When the (0001) twin boundary in WC-type WC is calculated with r²SCAN, the shortest carbon-carbon distance is 2.79 angstrom, the closest C-W approach is 2.17 angstrom and the shortest tungsten-tungsten distance is 2.82 angstrom.
We ran r²SCAN on the Σ67 (337)[1-10] symmetric tilt grain boundary in rock-salt TaC and found that its shortest carbon-carbon distance is 1.48 angstrom, its closest C-Ta approach is 2.06 angstrom and its shortest tantalum-tantalum distance is 2.63 angstrom.
We ran ωB97X-D3(BJ) on gaseous c-C4H2F4⁺ (doublet, rearranged, cation of: 3,3,4,4-tetrafluorocyclobutene) and found that its shortest C-C distance is 1.324 Å, its shortest carbon–hydrogen distance is 1.086 angstrom and its shortest carbon–fluorine distance is 1.283 angstrom.